alpha-Al2O3 (R-3c), Si on Al's site next to Zr on Al's site, charge -1, spin 1/2, about C1 symmetry, nucleus: O with 2 Al at 1.71 to 1.75 Å and 1 Zr at 2.11 Å, 2.11 Å from the atom with the most spin by r2SCAN on HSE06 geometries (remark: this charge is never the stable one) → quadrupole coupling eQVzz/h of ¹⁷O -3.03 MHz, net spin on the atom (in its Voronoi cell) 0.071 electrons
monoclinic HfO2, substitutional Ti impurity at the Hf site complexed with a substitutional Y impurity at the Hf site, charge 0, spin 1/2, about C1 symmetry, nucleus: O with 3 Hf at 2.05 to 2.13 Å, 2.72 Å from the atom with the most spin by r2SCAN on HSE06 geometries (remark: a lower, rearranged state exists) → quadrupole coupling eQVzz/h of ¹⁷O 0.62 MHz, net spin on the atom (in its Voronoi cell) 0.031 electrons